Simulation summary

Crystal	Symmetry	Theory	net magnetization [μ_B/atom]
V3Ni6Al	P21/m	r2SCAN meta-GGA	0.00
Mg35Se	P-6m2	r2SCAN meta-GGA	0.00